DFT results

Calculations on cubic Al4AsN3 (space group Pm-3m) with r2SCAN yield a ρ of 4.285 g cm⁻³, a nearest-neighbor distance averaged over all atoms of 2.217 Å, a lattice parameter a of 4.433 Å, an average distance from N to its 6 nearest neighbors of 2.217 Å and an average distance from As to its 6 nearest neighbors of 2.217 Å.
With PBEsol, we obtain for orthorhombic Y3InAs2Br6 (space group Fmmm) a ρ of 4.670 g cm⁻³, a nearest-neighbor distance averaged over all atoms of 2.720 Å, a lattice parameter a of 11.08 Å, a cell length b of 11.10 Å, a unit cell dimension c of 11.69 Å and an average distance from Y to its 6 nearest neighbors of 2.816 Å.
Calculations on In2SeS (space group P4/mmm) with r2SCAN yield a ρ of 5.921 g cm⁻³, a nearest-neighbor distance averaged over all atoms of 2.856 Å, an average distance from Se to its 6 nearest neighbors of 2.880 Å and an average distance from S to its 6 nearest neighbors of 2.880 Å.
With PBEsol, we obtain for triclinic ordered Si1.5Sn0.5C (space group P1) a ρ of 4.194 g cm⁻³, a nearest-neighbor distance averaged over all atoms of 1.855 Å and an average distance from C to its 4 nearest neighbors of 1.920 Å.
With r2SCAN, we obtain for tetragonal CsCdIBr2 (space group P4/mmm) a ρ of 4.779 g cm⁻³, a nearest-neighbor distance averaged over all atoms of 3.059 Å, an average distance from Br to its 2 nearest neighbors of 2.794 Å and an average distance from I to its 2 nearest neighbors of 2.960 Å.
With r2SCAN, we obtain for orthorhombic HfScW2V2 (space group Imm2) a ρ of 11.10 g cm⁻³, a nearest-neighbor distance averaged over all atoms of 2.776 Å, a lattice parameter a of 5.287 Å, a cell length b of 5.302 Å, a unit cell dimension c of 7.400 Å and an average distance from V to its 6 nearest neighbors of 2.638 Å.
With LDA, we obtain for monoclinic PbSiO3 (space group Cm) a ρ of 6.802 g cm⁻³, a nearest-neighbor distance averaged over all atoms of 1.818 Å, a lattice parameter a of 14.13 Å, a cell length b of 2.810 Å, a unit cell dimension c of 7.052 Å and a conventional unit cell angle β of 98.88 degrees. When PbSiO3 (phase not stated) is measured, the density is 6.5 g/cm³.
With PBE, we obtain for Mg3Cd3Te5S (space group P31m) a ρ of 4.502 g cm⁻³, a nearest-neighbor distance averaged over all atoms of 2.709 Å, a lattice parameter a of 7.877 Å, a unit cell dimension c of 7.414 Å, an average distance from S to its 4 nearest neighbors of 2.532 Å and an average distance from Te to its 4 nearest neighbors of 2.842 Å.
With PBE, we obtain for Cd4Se3S (space group Pm-3m) a ρ of 6.493 g cm⁻³, a nearest-neighbor distance averaged over all atoms of 2.843 Å, a lattice parameter a of 5.686 Å, an average distance from S to its 6 nearest neighbors of 2.843 Å and an average distance from Se to its 6 nearest neighbors of 2.843 Å.
Calculations on tetragonal ordered Si0.5Ge2.5N4 (space group I-4) with PBEsol yield a ρ of 5.426 g cm⁻³, a nearest-neighbor distance averaged over all atoms of 1.807 Å, a lattice parameter a of 6.773 Å, a unit cell dimension c of 6.715 Å, an average distance from Si to its 4 nearest neighbors of 1.756 Å and an average distance from Ge to its 4 nearest neighbors of 1.847 Å.
With LDA, we obtain for monoclinic ZrSiN2O (space group Cm) a ρ of 3.886 g cm⁻³, a nearest-neighbor distance averaged over all atoms of 1.769 Å, a lattice parameter a of 5.454 Å, a cell length b of 9.780 Å, a unit cell dimension c of 5.307 Å and a conventional unit cell angle β of 99.53 degrees.
Calculations on Be4Te3Se (space group P-43m) with PBEsol yield a ρ of 4.979 g cm⁻³, a nearest-neighbor distance averaged over all atoms of 2.329 Å, a lattice parameter a of 5.496 Å, an average distance from Te to its 4 nearest neighbors of 2.416 Å and an average distance from Se to its 4 nearest neighbors of 2.277 Å.
Calculations on Al3In2As3Sb2 (space group Cm) with PBEsol yield a ρ of 4.732 g cm⁻³, a nearest-neighbor distance averaged over all atoms of 2.540 Å, a lattice parameter a of 14.12 Å, a cell length b of 4.273 Å, a unit cell dimension c of 10.41 Å and a conventional unit cell angle β of 119.5 degrees.
Calculations on monoclinic HfZrTiNi3Sn3 (space group Cm) with PBE yield a ρ of 8.387 g cm⁻³, a nearest-neighbor distance averaged over all atoms of 2.596 Å, a lattice parameter a of 14.24 Å, a cell length b of 4.296 Å, a unit cell dimension c of 6.081 Å and a conventional unit cell angle β of 115.3 degrees.
Calculations on monoclinic AuCoNi2Sn4 (space group P2/m) with PBEsol yield a ρ of 9.826 g cm⁻³, a nearest-neighbor distance averaged over all atoms of 2.543 Å, a lattice parameter a of 5.156 Å, a cell length b of 3.972 Å, a unit cell dimension c of 7.000 Å and a conventional unit cell angle β of 90.76 degrees.
With LDA, we obtain for orthorhombic BaPbZrSnO6 (space group Pmm2) a ρ of 7.763 g cm⁻³, a nearest-neighbor distance averaged over all atoms of 2.173 Å, a lattice parameter a of 5.784 Å, a cell length b of 5.810 Å, a unit cell dimension c of 4.141 Å and an average distance from Pb to its 4 nearest neighbors of 2.598 Å.